| formula | space group | case | method | remark | result |
|---|---|---|---|---|---|
| AgCu2Pt | I-4m2 | - | PET-OMat-S (machine-learned potential) | - | energy of formation 0.0 eV per atom |
| AlCr₃ | Pm-3n | - | MACE-MPA-0 (machine-learned potential) | without LO-TO splitting | top optical phonon 369 cm⁻¹ |
| Pt4Au | R-3m | - | r²SCAN | - | energy of formation 0.0 eV per atom |
| PtRu | Pmma | - | r²SCAN | - | electron-phonon coupling constant λ 0.686; electrons' mean free path at 300 K 2.812 nm |
| AlB₂GaN₄ | R3m | +2% biaxial strain in the (0001) plane | r²SCAN | - | strain normal to the (0001) plane -0.591 % |
| TaWRu4Pt2 | I4/mmm | - | GGA-PBEsol | - | energy of formation -0.3 eV per atom |
| GePd₅ | C2/m | on the lattice of Cu5Ge | r²SCAN | without LO-TO splitting | top optical phonon 345 cm⁻¹ |
| CdS₂Sn | R-3m | - | MACE-MPA-0 (machine-learned potential) | - | energy of formation -0.5 eV per atom |